DFT results

Q: What does PBE give for Gd3Re2B10 [P2/m]?
A: The bulk modulus is 204 GPa.

Q: What does r2SCAN give for hexagonal MoReC [P6<sub>3</sub>mc, no. 186]?
A: The bulk modulus is 355 GPa.

Task: estimate the r2SCAN result for orthorhombic YMgIr<sub>4</sub>B<sub>4</sub> [F222, no. 22] (ISPIN = 1).
Answer: bulk modulus 200 GPa

Q: What does r2SCAN+rVV10 give for tetragonal K<sub>2</sub>AlF<sub>5</sub> (potassium pentafluoroaluminate) [P4/mmm, no. 123]?
A: The bulk modulus is 33 GPa.

In experiments on CaZrO3 (Pnma), the bulk modulus is 154 GPa.
Q: What does r2SCAN give for orthorhombic CaZrO3 [Pnma]?
A: The bulk modulus is 163 GPa.

Q: What does r2SCAN give for orthorhombic TaWC [P2<sub>1</sub>2<sub>1</sub>2, no. 18] (ISPIN = 1)?
A: The bulk modulus is 318 GPa.

Task: estimate the r2SCAN result for Li2CdSiO4 [I-42m].
Answer: bulk modulus 89 GPa

Q: What does PBE give for CaNi2Zn3 [P6/mmm]?
A: The bulk modulus is 88 GPa.